Task: estimate the DFT-PBEsol result for a two-dimensional structure of In₃GaTe₃Se (remark: doubtful).
Answer: electron affinity 4.4 eV

Task: estimate the DFT-HSE06 result for HgInPSe (11-20) in #160 (10.5 Å thin film).
Answer: ionization energy 5.8 eV

Q: What does DFT-r2SCAN give for platinum incorporated on the palladium sublattice (Pt_Pd) (11-fold site) in Pd₅AuAs in #123 (on 1 of 20 sublattice sites)?
A: The substitution energy is 0.2 eV.

Task: estimate the DFT-HSE06 result for Sn substituting for Al in Pt3Al in Pm-3m (1 in 8).
Answer: substitution energy 1.2 eV

Task: estimate the SevenNet-l3i5 (machine-learned potential) result for ScTe (11-20) in #194 (4.1 Å thin film).
Answer: surface energy 0.5 J/m2

Task: estimate the AM05 result for germanium incorporated on the bismuth sublattice (Ge_Bi) in Bi₆O₈S in #148 (dopant: Ge, 8.33%).
Answer: theoretical widest gap near the Fermi level 2.139 eV and theoretical gap between filled and empty levels 0.000 eV

Q: What does DFT-PBEsol give for MgTi₂C in #194?
A: The lowest optical phonon at the zone centre (negative if imaginary) is 29.17 cm⁻¹.

Q: What does HSE12s give for the (110) surface of Sc3Au2Cu in P4/mmm (11.7 Å film) (remark: doubtful: it includes the strain energy of another functional's geometry)?
A: The surface energy is 1.3 J/m2.

Q: What does r2SCAN+SOC give for a neutral S vacancy (site 4 of 4) in ZrW2MoS8 in Cm (24-atom cell) (remark: doubtful: the average over energy may be far from the value at the Fermi level itself, and can even change the other way)?
A: The density of states within about 0.4 eV of the Fermi level is 0.251 states/eV per atom.

Q: What does MS1 give for Cu₂AlBS₄ (100) in #82 (7.6 Å thin film)?
A: The electron affinity is 4.1 eV.

Task: estimate the DFT-r2SCAN result for antimony incorporated on the sulfur sublattice (Sb_S) (next to 2 Ba, 3 K and 1 Th) in K₂BaThS₄ in #10 (on 1 of 16 sublattice sites).
Answer: lattice constant a 7.766 Å, lattice constant b 4.339 Å, lattice constant c 7.825 Å, mean distance from the doped site to its 6 nearest neighbours 3.326 Å and change in volume per atom 2.443 %

Task: estimate the DFT-PBEsol result for Au substituting for Cu in YCu4Ga8 in C2/m (1 in 8).
Answer: density of states within about 0.4 eV of the Fermi level 0.297 states/eV per atom

Q: What does DFT-r2SCAN give for Cu substituting for Mn in V3CrMn in C2/c (1 in 6)?
A: The substitution energy is 0.9 eV.

Task: estimate the DD-RSH-CAM result for germanium incorporated on the sulfur sublattice (Ge_S) (site 4 of 5) in ZnS in #8 (on 1 of 20 sublattice sites) (remark: doubtful).
Answer: theoretical widest gap near the Fermi level 1.217 eV, net spin moment of the cell 0.500 μB and largest spin moment on one atom 0.162 μB
Measurements on undoped ZnS (β (cubic)) find a band gap of 3.6 eV (direct).

Q: What does MACE-MPA-0 (machine-learned potential) give for CrMn₂Al in #123?
A: The formation energy is -0.2 eV/atom.

Task: estimate the r2SCAN+rVV10 result for aluminum incorporated on the nickel sublattice (Al_Ni) in Mg₃Ni₄P₄ in #12 (on 1 of 12 sublattice sites).
Answer: density of states within about 0.4 eV of the Fermi level 0.356 states/eV per atom